At the DFT (r2SCAN) level, PdPtAu [P3m1] shows a nearest neighbours (Pd–Pt) of 2.78 Å and a nearest neighbours (Au–Au) of 2.81 Å.
According to DFT (r2SCAN), Zr4RhZn3 [P4/mmm] has a field gradient Vzz (Rh) of -6.34 ×10²¹ V/m² and a field gradient's asymmetry (Rh) of 0.00.
At the DFT (r2SCAN) level, SrAg4Ga2 [P42/mnm] shows a resistivity times mean free path along worst axis of 16.7 ×10⁻¹⁶ Ω m².
According to r²SCAN shifted to the HSE06 gap, trigonal KPaTeO6 [P-31c, trigonal] has an onset of direct absorption at 1 per μm of 4.60 eV, a calculated onset above band gap of 0.07 eV, an onset of direct absorption at 10 per μm of 5.35 eV, a direct absorption at 589 nm of 0.00 per μm and an efficiency of an ideal solar cell 0.5 μm thick by direct absorption of 0.0 %.
At the r²SCAN+rVV10 level, RbAg2SnCl8 [P-1] shows a volume of 26.0 Å³/atom.
According to r²SCAN+rVV10 shifted to the HSE06 gap, AgInCl4 [P-42c] has a refractive index at 589 nm (across c) of 1.80 and a refractive index at 589 nm (along c) of 1.82.
At the r²SCAN+rVV10 level, monoclinic Bi2Te3 [C2/m, monoclinic] shows a mean electron effective mass of 0.17 m_e. When Bi2Te3 (tetradymite, R-3m) is measured, the electron mass is 0.58 m_e (density-of-states).
According to DFT (r2SCAN), YNi2Zn2 [I4/mmm] (remark: metallic, and in good metals electrons carry most of the heat) has a bulk over shear modulus of 3.59, a longitudinal sound speed of 4.67 km/s, a transverse sound speed of 2.11 km/s, a mean sound speed of 2.37 km/s, a Debye temperature of 282 K and a minimum lattice thermal conductivity of 0.79 W/(m K).
According to r²SCAN+rVV10, monoclinic Fr3YS3 [C2/m, monoclinic] has a formation energy of -1.67 eV/atom.
At the DFT (r2SCAN) level, cubic Ti6Al2O [Fm-3m, cubic] shows a sunlight absorbed by an opaque piece of 43 %, a daylight through a 10 nm film of 22 % and a mean interband ε2 from 800 to 2500 nm of 50.
According to DFT (r2SCAN), Ba2ScGeO6 [Fm-3m] has a states at the Fermi level per eV per atom of its element (Ba 5d) of 0.043, a states at the Fermi level per eV per atom of its element (Sc 3d) of 0.024, a states at the Fermi level per eV per atom of its element (Ge 4s) of 0.00, a states at the Fermi level per eV per atom of its element (Ge 4p) of 0.010 and a states at the Fermi level per eV per atom of its element (O 2p) of 0.78.
According to DFT (r2SCAN), LaPd5P [P4/mmm] has a plasma frequency of 3.35 eV, a rms Fermi velocity of 4.39 ×10⁵ m/s, a resistivity times mean free path of 21.3 ×10⁻¹⁶ Ω m², a lowest plasma frequency of 3.31 eV, a highest plasma frequency of 3.38 eV and a resistivity times mean free path along best axis of 19.9 ×10⁻¹⁶ Ω m².
At the r²SCAN+rVV10 level, tetragonal In3Te [I4/mmm, tetragonal] shows a states at Fermi level with spin-orbit coupling of 0.32 per eV per atom.
According to DFT (r2SCAN), orthorhombic IrSbTe [Pca21, orthorhombic] has a field gradient Vzz (Sb) of 33.6 ×10²¹ V/m², a field gradient's asymmetry (Sb) of 0.01, a quadrupole coupling size (Sb) of 441 MHz, a highest NQR line (Sb) of 132 MHz, a field gradient Vzz (Te) of 6.46 ×10²¹ V/m² and a field gradient's asymmetry (Te) of 0.15.
According to DFT (r2SCAN), La2ThS5 [Pnma] has a mean Bader charge (La) of 1.94 e, a mean Bader charge (Th) of 2.37 e and a mean Bader charge (S) of -1.25 e.
According to DFT (r2SCAN), cubic MgPtAgZn [F-43m, cubic] has an elastic constant (C11) of 134 GPa, an elastic constant (C12) of 117 GPa and an elastic constant (C44) of 70.0 GPa.